First-principles data

## gaseous PCl2(OiPr), name: dichloro(isopropoxy)phosphine
ωB97X-D3(BJ) results
net Hirshfeld charge on the P atom: 0.27 e
Hirshfeld net atomic charge on each chlorine: -0.12 e
Hirshfeld charge q(OiPr): -0.04 e

## gaseous PMe2(NEt2), name: (diethylamino)dimethylphosphine
ωB97X-D3(BJ) results
net Hirshfeld charge on the P atom: 0.14 e
stockholder (Hirshfeld) charge on each methyl ligand: -0.04 e
net charge on the diethylamido moiety from Hirshfeld population analysis: -0.06 e

## gaseous PCl5⁺, doublet, in loosely held pieces, cation of: phosphorus pentachloride
ωB97X-D3(BJ) results
net Hirshfeld charge on the P atom: 0.40 e
lowest Cl Hirshfeld atomic charge: 0.03 e
maximum Cl partial atomic charge (Hirshfeld): 0.14 e
P Hirshfeld spin population: 0.00
lowest Hirshfeld spin population on a single Cl atom: 0.00
maximum Hirshfeld atomic spin population for Cl: 1

## gaseous PI3⁺, doublet, cation of: phosphorus triiodide
ωB97X-D3(BJ) results
net Hirshfeld charge on the P atom: 0.20 e
Hirshfeld net atomic charge on each iodine: 0.27 e
P Hirshfeld spin population: 0.44
Hirshfeld spin population on each I atom: 0.19

## gaseous PCl2(OiPr)⁻, doublet, anion of: dichloro(isopropoxy)phosphine
ωB97X-D3(BJ) results
net Hirshfeld charge on the P atom: 0.13 e
lowest Cl Hirshfeld atomic charge: -0.48 e
maximum Cl partial atomic charge (Hirshfeld): -0.43 e
Hirshfeld charge q(OiPr): -0.22 e
P Hirshfeld spin population: 0.75
Hirshfeld spin population on each Cl atom: 0.07

## gaseous P(NH2), name: amidophosphorus
ωB97X-D3(BJ) results
remark: a ground state's spin is unsure
net Hirshfeld charge on the P atom: 0.01 e
Hirshfeld charge of the amido ligand: -0.01 e
P Hirshfeld spin population: 1.71
amido ligand spin population (Hirshfeld): 0.29

## gaseous PH(NH2)⁺, singlet, cation of: amidohydridophosphorus
ωB97X-D3(BJ) results
net Hirshfeld charge on the P atom: 0.61 e
charge from Hirshfeld population analysis on the lone H bound to the central P: 0.07 e
Hirshfeld charge of the amido ligand: 0.33 e

## gaseous PH2(NCO)⁻, doublet, in loosely held pieces, anion of: (isocyanato)phosphine
ωB97X-D3(BJ) results
net Hirshfeld charge on the P atom: -0.14 e
Hirshfeld net atomic charge on each hydrogen: -0.03 e
P Hirshfeld spin population: 0.78
Hirshfeld spin population on each H atom: 0.03

## gaseous P(NH2)3⁺, doublet, cation of: triaminophosphine
ωB97X-D3(BJ) results
net Hirshfeld charge on the P atom: 0.51 e
Hirshfeld charge per amido ligand: 0.17 e
P Hirshfeld spin population: 0.53
Hirshfeld spin on each NH2 group: 0.16